Calculated properties

* Na₄P₄O₈N₄H₄·2H₂O (C2/c): DFT (r2SCAN) depth of the hole polaron level 1.87 eV, E_ST (hole) 0.72 eV
* KSb₄F₁₃ (I4̄): DFT (r2SCAN) depth of the hole polaron level 3.57 eV, E_ST (hole) 1.53 eV, energy barrier for small-polaron hopping of holes 0.56 eV